Within HISS, defect complex of an oxygen vacancy and an added nitrogen atom near the a-La$_2$O$_3$/a-SiO$_2$ heterointerface (a-La$_2$O$_3$ side of interface 1, d = 0.5 Å) (remark: one site in one model; a metastable level in HSE06; the same calculation in HSE06 missed its lab check) is found to have a trap energy E$_T$ − E$_V$ for the +1/0 transition, with respect to the a-La$_2$O$_3$ valence band of 2.69 eV and a trap energy E$_T$ − E$_V$ for the 0/-1 transition, with respect to the a-La$_2$O$_3$ valence band of 2.26 eV.